Computed values

r²SCAN gives the (114) surface of Ni2MnGa (I4/mmm) a surface energy per unit area of 2.0 J/m².
r2SCAN+U+rVV10 predicts that PbMn₂Cl₆ (21̄1̄2) (P3̄1m, No. 162) has a surface energy per unit area of 0.3 J/m².
r2SCAN+rVV10 predicts that the (0001) surface of γ-GaSe (R3m) has a surface energy per unit area of 0.1 J/m².
r²SCAN predicts that TiV₂Mo₃B₄ (131) (Amm2, No. 38) has a surface energy per unit area of 3.4 J/m².
r²SCAN gives the (001) surface of Hf3ZrO8 (P1) a surface energy per unit area of 1.6 J/m².
r²SCAN predicts that YTaN₂ (102) (Pnma, No. 62) has a surface energy per unit area of 2.1 J/m².
r²SCAN predicts that YNi₄Ge₂ (001) (Pnma, No. 62) (spin-restricted) has a surface energy per unit area of 1.2 J/m².
r2SCAN+rVV10 gives Ba₃BiBO₃ (101̄3) (P6₃/mmc, No. 194) (remark: may be polar) a surface energy per unit area of 0.8 J/m².
r²SCAN gives the (100) surface of Rb2AlF5 (P4/mmm) (remark: may be polar) a surface energy per unit area of 1.2 J/m².
r²SCAN gives CuBe₂GaS₄ (103) (I4̄, No. 82) a surface energy per unit area of 0.8 J/m².
r²SCAN gives La₃ZnRhS₇ (202̄1) (P6₃, No. 173) a surface energy per unit area of 0.8 J/m².
r2SCAN+D4 predicts that Ge₂Sb₂Se₅ (0001) (P3̄m1, No. 164) has a surface energy per unit area of 0.1 J/m².
r²SCAN gives the (110) surface of Mn6AlSi (P4/mmm) a surface energy per unit area of 2.1 J/m².
r²SCAN gives Sc₂MoO₆ (101̄0) (P321, No. 150) a surface energy per unit area of 1.1 J/m².
r²SCAN gives Y₅Au₂Si₂ (201) (Cmce, No. 64) a surface energy per unit area of 1.2 J/m².
r2SCAN+rVV10 predicts that Ba₃Zn₂Ga₄ (101̄3) (P6̄m2, No. 187) has a surface energy per unit area of 0.9 J/m².
r2SCAN+rVV10 predicts that the (110) surface of Ba5Sb2O2 (Ima2) has a surface energy per unit area of 0.6 J/m².
r²SCAN gives the (010) surface of La2Au3In5 (Cmc21) a surface energy per unit area of 0.8 J/m².
r²SCAN predicts that YZrB₄ (0001) (P6/mmm, No. 191) has a surface energy per unit area of 2.8 J/m².
r²SCAN predicts that Ga₄GeSb₂Se (110) (I4̄2m, No. 121) has a surface energy per unit area of 0.6 J/m².
r2SCAN+rVV10 predicts that BaGa₂Se₄ (010) (Cccm, No. 66) has a surface energy per unit area of 0.5 J/m².
r²SCAN gives Pt₃Si (110) (C2/m, No. 12) a surface energy per unit area of 1.5 J/m².
r²SCAN gives normal spinel MnGa₂O₄ (100) (remark: may be polar) a surface energy per unit area of 1.7 J/m².
r2SCAN+rVV10 predicts that NaHgF₃ (011) (Pnma, No. 62) (remark: perhaps lowered by a distortion) has a surface energy per unit area of 0.5 J/m².